- Ca2CuNiSi4 in Imm2: HSE06 density of electronic states g(E) within roughly 0.4 eV on either side of the Fermi level 0.225 states/eV per atom, alloy formation enthalpy from the P63/mmc parent compounds CaNiSi2 and CaCuSi2 -14.17 meV per atom